1. otherwise Cl-covered Si(001)-2×1, reaction SiHCl(g) → SiHCl* (addition to dangling bonds; the Si atom bridges the two sites) at the two atoms of one dimer (bare Si and bare Si), 2.36 nm² cell: HSE06-D3(BJ)//r²SCAN+rVV10 (remark: its k-points omit Γ, so the gap may be too wide) computed thin-slab band gap including surface states before the reaction 1.56 eV, vacuum-referenced highest occupied level of the unreacted slab -6.31 eV, pre-reaction slab LUMO (vs. vacuum) -4.75 eV, computed electronic gap of the thin slab model with its surface states after reaction and before any product desorbs 2.19 eV
2. α-quartz SiO2(0001) with a geminal silanol density of 9.7 nm⁻², etch step (*O)2SiF2 + Cl2(g) → (*O)SiClF2 + *OCl (Cl2 breaking the Si-O back bond), 1.44 nm² cell: HSE06-D3(BJ)//r²SCAN+rVV10 computed band gap of the thin slab before the reaction step, including surface states 7.41 eV, vacuum-aligned HOMO level of the starting slab -9.11 eV, E_LUMO (slab, before reaction, vs. vacuum) -1.70 eV, computed transition-state bandgap of the thin slab with surface states 5.04 eV
3. β-Si3N4(0001) (F: 6.0 nm⁻², NH: 6.0 nm⁻²), etch step (*N)2SiF2 + HF(g) → (*N)SiF3 + *NH (HF breaking the Si-N back bond; once the site has reacted with 1 HF; the site also has a dative bond to *NH2), 1.50 nm² cell: HSE06-D3(BJ)//r²SCAN+rVV10 (remark: one edge is a state of the slab's back) computed band gap of the thin slab before the reaction step, including surface states 5.01 eV, vacuum-aligned HOMO level of the starting slab -7.13 eV, E_LUMO (slab, before reaction, vs. vacuum) -2.12 eV, computed transition-state bandgap of the thin slab with surface states 4.98 eV
4. amorphous Si2N2O with 1.7 NH2, 3.4 OH and 3.4 NH per nm², etch step (*NH)(*O)SiF2 + HCl(g) → (*O)SiClF2···*NH2 (HCl adding across the Si-N back bond; once the site has reacted with 1 HF), at the Si that starts bonded to F at 1.58, F at 1.60, O at 1.62 and N at 1.68 Å, 1.18 nm² cell: HSE06-D3(BJ)//r²SCAN+rVV10 (remark: its edge-sharing tetrahedra may be unusually reactive; one patch of a glass that a learned potential made; one site of one small amorphous model; other bonds change too; the surface is metastable, as it has a lower form) computed post-reaction thin-slab bandgap (products adsorbed, surface states included) 5.29 eV
5. Si0.5Ge0.5(100)-(2×1), with one H on each dimer atom, etch step (*Ge)SiH3 → *GeH + SiH2(g) (SiH2 leaving; once the site has reacted with 2 H2), at the Si that starts bonded to H at 1.48, H at 1.48, H at 1.49 and Ge at 2.39 Å, whose 1.48 Å bond breaks, whose 2.39 Å bond breaks, 1.22 nm² cell: HSE06-D3(BJ)//r²SCAN+rVV10 (remark: its k-points omit Γ, so the gap may be too wide; one random arrangement of the alloy) computed band gap of the thin slab before the reaction step, including surface states 2.16 eV, vacuum-aligned HOMO level of the starting slab -5.30 eV, E_LUMO (slab, before reaction, vs. vacuum) -3.14 eV
6. Cl-terminated Ge(111) (one Cl per surface Ge atom), etch step (*Ge)3GeCl + MeOH(g) → (*Ge)3Ge(OCH3) + HCl(g) (MeOH replacing Cl), 1.25 nm² cell: HSE06-D3(BJ)//r²SCAN+rVV10 (remark: its k-points omit Γ, so the gap may be too wide) computed band gap of the thin slab before the reaction step, including surface states 1.72 eV, vacuum-aligned HOMO level of the starting slab -6.53 eV, E_LUMO (slab, before reaction, vs. vacuum) -4.81 eV, computed transition-state bandgap of the thin slab with surface states 1.69 eV, computed HOMO–LUMO gap of the thin slab after the step (including surface states, any gaseous product removed) 1.73 eV, vacuum-referenced energy of the slab's highest occupied state after reaction and desorption of any volatile product -6.30 eV